Compound & Case & Theory & Remark & Number of orders of magnitude by which the uptake rate on bare Si exceeds that on Al2O3 at 400 °C & Number of orders of magnitude by which the uptake rate on bare Si exceeds that on Al2O3 at 500 °C & Number of orders of magnitude by which the uptake rate on bare Si exceeds that on Al2O3 at 600 °C \\
\hline
clean Si(100)-p(2×2) with buckled dimers vs. amorphous Al2O3 with 7.2 OH/nm² & initial uptake of SiH3Cl with no inhibitor, at 10 Pa precursor & transition-state theory on r2SCAN+rVV10 (no better than guessing on published processes) & this method missed its lab check on sticking probabilities; first steps on ideal surfaces, not a film's selectivity; one patch of a glass that a learned potential made; the slab has a lower form; this approach missed its lab check on selectivity; uptake on Al2O3 may be too high & 0.6 & 0.6 & 0.2 \\